Task: estimate the r2SCAN meta-GGA result for Pu$_{3}$Pb (space group Pm-3m).
Answer: theoretical VBM–CBM gap 0.00 eV

Task: estimate the r2SCAN+rVV10 result for tetragonal Hg1 Li1 O4 P1 (space group P-421m).
Answer: theoretical VBM–CBM gap 2.48 eV

Q: What does r2SCAN+rVV10 give for Sr3TaAs3O (space group Pnma)?
A: The theoretical VBM–CBM gap is 1.55 eV.

Q: What does r2SCAN meta-GGA give for La$_{2}$SnS$_{5}$ (space group Pbam)?
A: The theoretical VBM–CBM gap is 0.20 eV.